According to SevenNet-0 (machine-learned potential), CdSe3TeZn3 (space group P3m1) (+0.75% uniaxial strain along [11-20]) has an average volume per atom of 26.5 Å³ per atom.
At the optB88-vdW level, AuGeAs2 (space group C2/m) (-0.75% biaxial strain in the (010) plane) shows an average volume per atom of 20.7 Å³ per atom.